First-principles data

With rev-vdW-DF2//r2SCAN+rVV10, we obtain for the reaction SnH4(g) + H* → SnH3* + H2(g) (exchange with a surface group; the two bonds swap partners) at a surface Ge atom on H-terminated Ge(111) (surface supercell of 1.25 nm²) (remark: not checked against measurements; other bonds change too; the product isn't quite the equation's) a reverse activation energy from the adsorbed products of 1.11 eV.

Calculations on gaseous BMe2Cl (name: chlorodimethylborane) with CCSD(T)//ωB97X-D3(BJ) (remark: not checked against measurements; the ion is at best metastable) yield an AEA of -0.39 eV and a negative-ion vertical detachment energy of 0.40 eV.